Calculated properties

At the r²SCAN+D4 level, Cu1 Lu3 O6 (P-1, no. 2) shows a volume of 12.1 A^3/atom.